First-principles data

Hf3NbC2Si2 (P3m1) by GGA-PBEsol => DOS within ~0.2 eV of EF 0.452 states/eV per atom
YFe2Ge2 (I4/mmm) by MGGAC => DOS within ~0.2 eV of EF 0.371 states/eV per atom, spin polarization P close to the Fermi level -25.76 %, maximum atom-resolved spin moment 2.857 Bohr magnetons
AgAuIn8 (C222) by r²SCAN (remark: doubtful) => DOS within ~0.2 eV of EF 0.377 states/eV per atom
Sc6PtSe2 (P-62m) by HSE => DOS within ~0.2 eV of EF 0.799 states/eV per atom
Na2CuBr4 (Cmmm) by BEEF-vdW => DOS within ~0.2 eV of EF 0.501 states/eV per atom, spin polarization P close to the Fermi level -93.59 %, maximum atom-resolved spin moment 0.430 Bohr magnetons
C11b niobium disilicide, +4.5% [100]/[001] shear strain by MGGAC => DOS within ~0.2 eV of EF 0.283 states/eV per atom, Fermi velocity averaged over the Fermi surface 7.426 10⁵ m/s
Ti3TaTl2C2 (P3m1) by HSE => DOS within ~0.2 eV of EF 0.260 states/eV per atom, Hill shear modulus 106.0 GPa, Young's modulus E in the Hill approximation 259.4 GPa, elastic stiffness coefficient c11 323.5 GPa, elastic stiffness coefficient c12 79.12 GPa, elastic stiffness coefficient c13 83.17 GPa
CrAs2Se6 (R3), +2.4% biaxial strain parallel to (0001) by rev-vdW-DF2 => DOS within ~0.2 eV of EF 0.460 states/eV per atom, spin polarization P close to the Fermi level 89.70 %, maximum atom-resolved spin moment 2.386 Bohr magnetons, strain-induced change in total energy 4.243 meV atom⁻¹, direction-averaged in-plane stress σip (positive for tension) 1.155 GPa